Calculations on a Ba4ErRu3O12(31-1) slab (Cm, monoclinic) (terminated by half a plane of O, with Ba4ErRu3O4 beneath, from the bulk band edges) with r2SCAN (remark: 4f levels left out) yield an ionization potential of 4.86 eV. With r2SCAN+U, we obtain for a delafossite CuCrO2(01-15) slab (terminated by half a plane of Cu, with CrO2 beneath, from the bulk band edges) an ionization potential of 4.74 eV. Calculations on the (1-10) surface of Y3CuO6 (P-1) (ending in O over O and O, from the bulk band edges) with HSE06 yield an ionization potential of 7.00 eV. With HSE06, we obtain for a SrCr2(P2O7)2(-112) slab (P-1, triclinic) (O-terminated, with half a plane of O and O beneath, from the bulk band edges) an ionization potential of 9.11 eV.